Crystal	Space group	System	Theory	Remark	Result
Rb2AgAsS4	P-1	P substituting for S (site 3 of 4), 1 in 16	DFT (r2SCAN)	doubtful	calculated widest gap near the Fermi level 0.808 eV
Sr2HgP2	Cmc2_1	neutral Sr-site vacancy (5-fold site), 30-atom simulation cell	PBEsol+D3	-	calculated widest gap near the Fermi level 0.632 eV; calculated gap between filled and empty levels 0.000 eV
Rb2LiCrBr6	P-3m1	substitutional Na impurity at the Rb site, substitution level 1/6	hybrid DFT (HSE06)	-	calculated widest gap near the Fermi level 3.038 eV; calculated gap between filled and empty levels 3.038 eV; net spin moment of the cell 9 μB; largest spin moment on one atom 3.028 μB
Ge6SSe3Te2	P1	neutral S interstitial, 36-atom simulation cell	DFT (r2SCAN)	-	calculated widest gap near the Fermi level 0.359 eV; calculated gap between filled and empty levels 0.359 eV